{"formula": "gaseous N2F4", "case": "name: tetrafluorohydrazine", "xc": "binary-encounter-Bethe (BEB) theory on Hartree-Fock orbitals with an ωB97M-V threshold", "maximum total electron-impact ionization cross section [Å²]": 6.66}
{"formula": "gas-phase proton-transfer reaction RuCl4 + CH3OH → Ru(CH3O)Cl3 + HCl", "xc": "transition-state theory with Eckart tunneling on PBE0-D3(BJ)//ωB97X-D3(BJ)", "remark": "the same calculation in ωB97M-V missed its lab check on rates; a ground state's spin is unsure", "log10 k at 100 °C (high-pressure limit, k in cm³ molecule⁻¹ s⁻¹)": -16.2, "log10 k at 200 °C (high-pressure limit, k in cm³ molecule⁻¹ s⁻¹)": -15.6, "log10 k at 300 °C (high-pressure limit, k in cm³ molecule⁻¹ s⁻¹)": -15.2, "log10 k at 400 °C (high-pressure limit, k in cm³ molecule⁻¹ s⁻¹)": -14.9}